| formula | case | method | remark | result |
|---|---|---|---|---|
| solution equilibrium F^- + [MoF5(H2O)]^2- <=> [MoF6]^3- + H2O with water as the solvent | - | ωB97M-V/C-PCM//B3LYP-D4 with no outer waters | the same calculation in ωB97M-V/SMD missed its lab check | lg K for complex formation at 25 °C 7.5 |
| formation of [Pd(C2H7NO)(H2O)2]²⁺ from [Pd(H2O)4]²⁺ and C2H7NO with release of 2 H2O in aqueous solution | ligand, in any protonation state: ethanolamine | ωB97M-V/C-PCM//B3LYP-D4 with no outer waters | the same calculation in ωB97M-V/SMD missed its lab check | lg K for complex formation at 25 °C 20.3 |
| ligand exchange [Pt(H2O)4]²⁺ + C2H4NO2⁻ ⇄ [Pt(C2H4NO2)(H2O)2]⁺ + 2 H2O in aqueous medium | ligand, in any protonation state: glycinate | ωB97M-V/SMD//B3LYP-D4 with 12 explicit outer waters plus a DLPNO-CCSD(T) correction found without them | the same calculation in ωB97M-V/SMD missed its lab check; the method's mean absolute error on like measurements is 2.3 log units | lg K for complex formation at 25 °C 20.4 |
| aqueous-phase conversion of [Ti(H2O)6]³⁺ to [TiCl(H2O)5]²⁺ by coordination of Cl⁻ and loss of H2O | - | PBE0-D3(BJ)/SMD//B3LYP-D4 with no outer waters | the same calculation in ωB97M-V/SMD missed its lab check; the method's mean absolute error on like measurements is 8.8 log units | lg K for complex formation at 25 °C 12.3 |
| aqueous-phase conversion of [TiF(H2O)5]³⁺ to [TiF2(H2O)4]²⁺ by coordination of F⁻ and loss of H2O | - | ωB97M-V/SMD//B3LYP-D4 with no outer waters | this method missed its lab check; the method's mean absolute error on like measurements is 8.1 log units | lg K for complex formation at 25 °C 35.4; standard Gibbs free energy of reaction at 25 °C -202.0 kJ/mol |
| formation of [Cu(C3H3N2)2]⁻ from [Cu(C3H4N2)(OH)] and C3H3N2⁻ in aqueous solution with release of H2O | ligand, in any protonation state: pyrazole | ωB97M-V/SMD//B3LYP-D4 with 12 explicit outer waters | this method missed its lab check; the method's mean absolute error on like measurements is 1.8 log units | lg K for complex formation at 25 °C 5.5; standard Gibbs free energy of reaction at 25 °C -31.4 kJ/mol |
| S2O3²⁻ binding to [Fe(H2O)6]³⁺ in water to give [Fe(S2O3)(H2O)5]⁺ with release of H2O | ligand, in any protonation state: thiosulfate | LC-ωPBE-D3(BJ)/SMD//B3LYP-D4 with no outer waters | the same calculation in ωB97M-V/SMD missed its lab check; the method's mean absolute error on like measurements is 8.8 log units | lg K for complex formation at 25 °C 20.5 |
| C7H4O3²⁻ binding to [In(H2O)6]³⁺ in water to give [In(C7H5O3)(OH)(H2O)4]⁺ with release of H2O | ligand, in any protonation state: salicylate | ωB97M-V/SMD//B3LYP-D4 with 12 explicit outer waters | this method missed its lab check; the method's mean absolute error on like measurements is 1.8 log units | lg K for complex formation at 25 °C 14.9; standard Gibbs free energy of reaction at 25 °C -85.1 kJ/mol |
| [Al(H2O)6]³⁺(aq) + CHO2⁻(aq) ⇌ [Al(CHO2)(H2O)5]²⁺(aq) + H2O | ligand, in any protonation state: formate | PBE0-D3(BJ)/SMD//B3LYP-D4 with 12 explicit outer waters | the same calculation in ωB97M-V/SMD missed its lab check; the method's mean absolute error on like measurements is 2.2 log units | lg K for complex formation at 25 °C 2.0 |
| the aqueous equilibrium [Fe(H2O)6]³⁺ + C3H5NO2S²⁻ ⇌ [Fe(C3H5NO2S)(H2O)3]⁺ + 3 H2O | ligand, in any protonation state: L-cysteinate | LC-ωPBE-D3(BJ)/SMD//B3LYP-D4 with no outer waters | the same calculation in ωB97M-V/SMD missed its lab check; the method's mean absolute error on like measurements is 8.8 log units; a ligand is largely a radical, so the oxidation state is only formal | lg K for complex formation at 25 °C 49.6 |
| solution equilibrium F^- + [VF5(H2O)]^2- <=> [VF6]^3- + H2O with water as the solvent | - | r²SCAN-D4/SMD//B3LYP-D4 with no outer waters | the same calculation in ωB97M-V/SMD missed its lab check; the method's mean absolute error on like measurements is 8.8 log units | lg K for complex formation at 25 °C 5.7 |
| the aqueous equilibrium [Cu(H2O)6]²⁺ + C7H5N2⁻ ⇌ [Cu(C7H6N2)(OH)(H2O)3]⁺ + 2 H2O | ligand, in any protonation state: benzimidazole | ωB97M-V/SMD//B3LYP-D4 with 12 explicit outer waters | this method missed its lab check; the method's mean absolute error on like measurements is 1.8 log units | lg K for complex formation at 25 °C 12.1; standard Gibbs free energy of reaction at 25 °C -68.9 kJ/mol |
| [Fe(H2O)6]^2+ + C3H4N2 <=> [Fe(C3H4N2)(H2O)5]^2+ + H2O (aqueous) | ligand, in any protonation state: imidazole | ωB97M-V/SMD//B3LYP-D4 with 12 explicit outer waters | this method missed its lab check; the method's mean absolute error on like measurements is 1.8 log units | lg K for complex formation at 25 °C 4.6; standard Gibbs free energy of reaction at 25 °C -26.4 kJ/mol |
| the aqueous equilibrium [Sr(H2O)9]²⁺ + C3H2O4²⁻ ⇌ [Sr(C3H2O4)(H2O)6] + 3 H2O | ligand, in any protonation state: malonate | r²SCAN-D4/SMD//B3LYP-D4 with 12 explicit outer waters | the same calculation in ωB97M-V/SMD missed its lab check; the method's mean absolute error on like measurements is 1.9 log units | lg K for complex formation at 25 °C 1.4 |
| complex-formation step [Cu(H2O)4]⁺ + CHO2⁻ → [Cu(CHO2)(H2O)3] + H2O in aqueous medium | ligand, in any protonation state: formate | PBE0-D3(BJ)/SMD//B3LYP-D4 with 12 explicit outer waters | the same calculation in ωB97M-V/SMD missed its lab check; the method's mean absolute error on like measurements is 2.2 log units | lg K for complex formation at 25 °C 1.4 |
| the aqueous equilibrium [HfF2(H2O)6]²⁺ + F⁻ ⇌ [HfF3(H2O)5]⁺ + H2O | - | ωB97M-V/SMD//B3LYP-D4 with no outer waters | this method missed its lab check; the method's mean absolute error on like measurements is 8.1 log units; a structure keeps a stray imaginary mode | lg K for complex formation at 25 °C 23.5; standard Gibbs free energy of reaction at 25 °C -134.0 kJ/mol |